According to r2SCAN, intermetallic Pd$_{2}$Pt$_{3}$Zn$_{2}$ (C2/m) has a R at λ = 450 nm of 58 %, a R at λ = 550 nm of 64 %, a R at λ = 633 nm of 68 % and a R at λ = 650 nm of 69 %. At the r2SCAN level, intermetallic Co$_{2}$CrAl (P4/mmm) shows a Co atomic magnetic moment μ(Co) of 1.00 μ_B, a Cr atomic magnetic moment μ(Cr) of 1.45 μ_B and an Al atomic magnetic moment μ(Al) of -0.06 μ_B.